alpha-PdCl2(110), ligand transfer Cl* + Hacac → acac* + HCl, which hands acac to a top Pd atom (originally bonded to 4 Cl), 1.55 nm^2 surface supercell | rev-vdW-DF2//r2SCAN+rVV10 (remark: r2SCAN+rVV10 missed its lab check on barriers; a lower path may exist; the saddle may be that of another motion) | activation barrier (from the adsorbed state): 2.25 eV | transition-state energy (relative to the separated reactants): 1.72 eV | reverse barrier (from an intermediate): 0.06 eV
β-Si3N4(0001) surface terminated with 6.0 NH2 and 6.0 NH per nm², band of the rock of CH3 bonded to N (mixed with the antisymmetric deformation of CH3 bonded to N; the highest in wavenumber of 3 such; one mode per cell) at the reacting site after the step N-H* + Mo(NtBu)2(NMe2)2 → N-Mo(NtBu)2(NMe2)* + HNMe2, supercell cross-section 1.5 nm² | r2SCAN+rVV10 (remark: the product may have lower forms) | share of the named motion in the band: 59 %
beta-Ga2O3 in C2/m, Be on Ga's site next to Ti on Ga's site, in its lowest form at each charge | DFT (r2SCAN) (remark: the supercell may bias an open shell's anisotropy; not checked against measurements) | slope of the formation energy with tensile biaxial strain in the (001) plane (charge +1, Fermi level at the valence band top): 110 meV/% | slope of the formation energy with tensile strain under uniaxial stress along [100] (charge +1, Fermi level at the valence band top): 29 meV/%
wurtzite AlN, vacancy-Ga pair (VN–GaAl), charge +2, spin 1/2, about Cs symmetry, nucleus: Al with 4 N at 1.87 to 1.91 Å, 3.02 Å from the atom with the most spin, mean of 2 alike | hybrid DFT (HSE06) (remark: the sign means little, as η is near 1) | quadrupole coupling eQVzz/h of ²⁷Al: 2.65 MHz | field-gradient asymmetry η: 0.96
zinc blende AlN with Be on 25% of the cation sites and Si on 25% of the cation sites, stress-free, one quasi-random Al24Be12Si12N48 cell | DFT (r2SCAN) (remark: not checked against measurements) | energy relative to the wurtzite phase: 13.6 meV per formula unit
hydroxylated (101) face of α-cristobalite SiO2 with 4.9 OH nm⁻² present as single silanols, band of the antisymmetric deformation of CH3 bonded to N (11 modes per cell) at the reacting site after the step Mg-O-H* + Hf(NMe2)4 → Mg-O-Hf(NMe2)3* + HNMe2 (earlier: MgCp2 binds at O-H and loses Cp as CpH, then H2O replaces the grafted group's Cp with OH, releasing CpH), supercell cross-section 1.6 nm² | DFT-PBEsol (remark: not checked against measurements; the product may have lower forms; rough, from few k-points) | infrared intensity (per cell, summed over both in-plane directions): 75 km/mol
diamond-cubic Ge in Fd-3m, divacancy (VGe–VGe), charge-state-specific ground-state geometry | DD-r2SCAN (remark: the spin is unsure) | lowest principal value of the elastic dipole (positive if it expands the crystal) (charge -3, Fermi level at the valence band top): -17.8 eV | middle principal value of the elastic dipole (positive if it expands the crystal) (charge -3, Fermi level at the valence band top): -10.7 eV | highest principal value of the elastic dipole (positive if it expands the crystal) (charge -3, Fermi level at the valence band top): -8.9 eV
single Sc dopant replacing a host atom 3.0 Å under the Ru(10-10) surface | RPBE on rescaled rev-vdW-DF2 geometries (remark: the same calculation in rev-vdW-DF2 missed its lab check on pure metals) | substitution energy (Sc taken from solid Sc, Ru returned to solid Ru): -0.42 eV | segregation energy (from the like site 4.6 Å deep, negative if this site is favored): -0.19 eV
Ga-Zn-O in the amorphous phase (Ga:Zn at. ratio 5:1), O atom (neighbours Ga at 1.77 Å (which has 4 O), Ga at 1.78 Å (4 O); 2.84 Å from the defect) at an O vacancy (charge +2; the missing O was bonded to 3 Ga; nearest metals Ga at 2.2 Å, Ga at 2.4 Å, Ga at 2.5 Å, Ga at 2.5 Å and Ga at 2.8 Å) | DFT (r2SCAN) (remark: such values missed their lab check; a learned potential made the glass; includes a lasting rearrangement of the glass; the sign means little, as η is near 1) | quadrupole coupling C_Q of ¹⁷O: 4.64 MHz | field-gradient asymmetry η: 0.97
an O vacancy near the interface of amorphous HfO2 on amorphous SiO2, 5.5 Å into the amorphous SiO2 from interface 1 | hybrid DFT (HSE06) (remark: one site in one model; shallow levels aren't counted) | stable charge with the Fermi level at the VBM of amorphous HfO2: 2 e | stable charge with the Fermi level at the CBM of amorphous HfO2: 0.00 e
hexagonal La2O3 in P-3m1, Fe on La's site, charge +2, spin 7/2, about Cs symmetry, nucleus: O with 5 La at 2.64 to 2.78 Å and 3 O at 2.66 to 3.02 Å, 3.28 Å from the atom with the most spin, mean of 2 alike | r2SCAN on HSE06 geometries (remark: in a test radical the isotropic part was over 25% off the all-electron value) | isotropic ¹⁷O hyperfine coupling a: -12.7 MHz | axial ¹⁷O hyperfine coupling b (A∥ = a + 2b): -16.0 MHz
ordered Hf0.5Zr0.5O2 in Pc, vacancy-Ta pair (VO–TaHf), polar orthorhombic phase, Hf and Zr in alternate (001) planes, charge 0, spin 1/2, on the O site with 2 Hf and 2 Zr at a mean 2.19 Å, about C1 symmetry, nucleus: Ta with 6 O at 2.03 to 2.18 Å, part of the defect and with the most spin | hybrid DFT (HSE06) (remark: transition-metal guests' couplings missed their lab check; much of the isotropic part may be the PAW potential's error; the PAW potential made test molecules' isotropic parts too large; the orbital term is left out, and may be large; the isotropic part lacks core polarization; in a test radical the isotropic part was over 25% off the all-electron value) | isotropic ¹⁸¹Ta hyperfine coupling a: -262 MHz
amorphous multicomponent oxide with In, Ga and Zn cations in a mole ratio of 2:3:1, O atom (bonded to 2 Ga and 2 Zn at 1.85 to 2.19 Å), quenched sample no. 4, free of defects | r2SCAN with semicore states (remark: such values missed their lab check; a learned potential made the glass) | quadrupole coupling C_Q of ¹⁷O: -2.09 MHz
the gas-phase ligand exchange InCl3 + In(CH3)3 → In(CH3)Cl2 + In(CH3)2Cl | ωB97M-V//ωB97X-D3(BJ) (remark: not checked against measurements) | reaction enthalpy at 298 K: -61.5 kJ/mol | Gibbs energy of reaction at 100 °C and 1 bar: -63.8 kJ/mol | Gibbs energy of reaction at 200 °C and 1 bar: -64.5 kJ/mol | Gibbs energy of reaction at 300 °C and 1 bar: -65.1 kJ/mol | Gibbs energy of reaction at 400 °C and 1 bar: -65.7 kJ/mol
cubic ordered AlSb0.75As0.25 in P-43m, Ag replacing Al (AgAl), ordered alloy | hybrid DFT (HSE06) | emission width at 300 K (electron capture at charge -1): 0.21 eV
cation-codoped polar orthorhombic HfO2 containing Si (3.12% of cation sites) and Ti (3.12% of cation sites), σ = 0, Hf30SiTiO64 SQS (one configuration), homogeneous P reversal through P4_2/nmc | DFT (r2SCAN) (remark: not checked against measurements; the tetragonal structure is distorted) | switching barrier: 45.7 meV per formula unit | energy of the reversed state relative to the start, with the dopants left in place: 7.2 meV per formula unit | spontaneous polarization (half the charge switched along c): 46.8 μC/cm²
bilayer of MoSiGeN4 (N-Si-N-Mo-N-Ge-N from the bottom) with its upper layer shifted 5/12 of the cell's long diagonal from AbBcBbA AbBcBbA stacking, sites lettered from the bottom, anions in capitals, AbBcBbA BcCaCcB is at 1/3 | r2SCAN+rVV10 (remark: not checked against measurements) | energy relative to AbBcBbA BcCaCcB stacking: 7.38 meV per unit cell | interlayer spacing between the facing atomic planes: 2.964 Å | electrostatic potential step (vacuum above minus below): -984.8 mV
zinc-blende GaAs in F-43m, vacancy-As pair (VGa–AsGa), spin magnetic moments of 2 and 1 μB in charge states +1 and 0, respectively | hybrid DFT (HSE06) (remark: the same atoms are lower as another defect; the spin is unsure; from an extrapolated curve; such values missed their lab check) | relaxation energy (charge +1, from the geometry of charge 0): 0.13 eV | Huang Rhys factor (charge +1, from the geometry of charge 0): 11
adsorbate-free rutile-type GeO2(110), ordered monolayer of the carboxylic acid C13H26O2 (R-COOH → RCOO* + H*, R = dodecyl, H* on a surface anion), molecules packed at 4.2 per nm², 3 to a cell | rev-vdW-DF2 (remark: this kind of calculation missed its lab check; sensitive to the slab's thickness; protons moved, so the layer isn't quite the equation's product) | monolayer thickness (from the uncoated surface's top atom to the molecules', not counting H): 12.2 Å
MoSi2(110) surface step SiFI(a) → SiI(a) + F(a) (tetragonal phase, Mo/Si-terminated) | harmonic transition-state theory on optB88-vdW//rev-vdW-DF2 (remark: the same calculation in rev-vdW-DF2 missed its lab check on barriers; only an estimate, as no saddle converged) | log10 of the forward rate constant in s⁻¹ (200 °C): 2.6 | log10 of the forward rate constant in s⁻¹ (300 °C): 4.4 | log10 of the forward rate constant in s⁻¹ (400 °C): 5.6 | log10 of the backward rate constant in s⁻¹ (300 °C, per site at unit coverages): 6.3
tetragonal tungsten nitride (W2N) in I41/amd, free-standing 1.13 nm thick (101) film, thickness 18 atomic layers, W outermost on both faces, cuts 0.94 Å above the N/W layer beneath | RPBE on rescaled r2SCAN geometries (remark: functionals differ widely on its moments) | largest atomic magnetic moment: 0.25 μB | lowest atomic magnetic moment (negative if opposed to the largest): -0.02 μB | net sum of the atomic magnetic moments (per 18-atom cell): 0.54 μB
otherwise uncovered (110) surface of AlSb, reaction C2H5* + H* → C2H6(g) (recombinative desorption) at two top atoms that face each other across a trough (Al-C2H5 and Sb-H), periodic surface cell, 1.61 nm² | ωB97M-V//r2SCAN+rVV10 (remark: r2SCAN+rVV10 missed its lab check on barriers) | activation barrier: 1.26 eV | reverse barrier (from the adsorbed products): 2.07 eV
one additional Br atom incorporated in an amorphous Ta2N matrix, in one cell, at the highest saddle of the easiest endless path, with nearby atoms Ta 2.47, Ta 2.51, Ta 2.52, Ta 2.56, Ta 2.58, Ta 2.76 Å away, without zero-point energy | RPBE on rescaled r2SCAN geometries (remark: not checked against measurements; for H in metallic glasses such barriers are mostly above the measured ones; a learned potential made the glass) | activation energy of permeation (per atom, from Br2 gas): 4.47 eV
O_i point defect near the interface of a-Al2O3 on a-SiO2, 3.4 Å into the amorphous Al2O3 from interface 1, bonded to 1 O + 1 Si at charge +1, bonded to 2 Si at charge -2, Fermi level at the VBM of amorphous Al2O3, against O2 molecules | hybrid DFT (HSE06) (remark: one site in one model; the defect moves or rebonds away from this site; not checked against measurements) | formation energy (charge 0): 1.07 eV